| Compound | Symmetry | Method | Electron effective mass [m₀] |
|---|---|---|---|
| C5Cl3MnO5Sn | P21/c | r2SCAN+rVV10 | 1.85 |